DFT results

PBEsol run on In3Ru2Sc3 in P31m, neutral Sc on the In site, 24-atom supercell, referenced to the pure elements finished: formation energy = -0.07 eV
r2SCAN+rVV10 run on Pb7S3Se3Te in P1, neutral Te on the Se site (site 3 of 3), 28-atom supercell, referenced to the pure elements (remark: doubtful: it includes the strain energy of another functional's geometry) finished: formation energy = 0.51 eV
rev-vdW-DF2 run on Au2Sn5Sr5 in C2/m, neutral Sr on the Sn site (8-fold site), 36-atom supercell, referenced to the pure elements (remark: doubtful: a label or description may not fit the structure that was computed) finished: formation energy = 1.07 eV
HSE06 run on Mo2NbW5 in I4/mmm, neutral W vacancy (next to 8 W), 32-atom supercell, referenced to the pure elements (remark: doubtful: it includes the strain energy of another functional's geometry) finished: formation energy = 4.97 eV
PBEsol run on Ag2Cl6PbSn in R3, neutral Ag vacancy (site 1 of 2), 30-atom supercell, referenced to the pure elements finished: formation energy = 0.50 eV
PET-OMAD-S+D3(BJ) (machine-learned potential) run on As3Ga5In2P4 in Cm, neutral P vacancy (site 3 of 4), 28-atom supercell, referenced to the pure elements finished: formation energy = 3.13 eV
r2SCAN run on Cd2S2Te3Zn3 in R3m, neutral Zn interstitial, 30-atom supercell, referenced to the pure elements finished: formation energy = 1.05 eV
PBEsol run on S6Y5 in C2/m, neutral Y vacancy (site 2 of 3), 33-atom supercell, S-rich conditions finished: formation energy = -1.96 eV